non-crystalline HfO2 with 6.7 surface OH groups per square nanometer, reaction [C6H5N]H* + HfCp2Me2 → [C6H5N]Hf(C5H5)2Me* + CH4 (HfCp2Me2 = bis(cyclopentadienyl)dimethylhafnium) at a full inhibitor layer of aniline (bound by aniline + OH* → C6H6N* + H2O; 4.2 per nm²), less one molecule per cell,, 1.19 nm² cell, gas at 10 Pa by transition-state theory on rev-vdW-DF2//r2SCAN+rVV10 (remark: not checked against measurements; one patch of a glass that a learned potential made; with estimated vibrations) -> log10 of the net rate per site in s⁻¹, ignoring competing reactions (150 °C) -17.2, log10 of the net rate per site in s⁻¹, ignoring competing reactions (250 °C) -14.5, log10 of the net rate per site in s⁻¹, ignoring competing reactions (350 °C) -12.6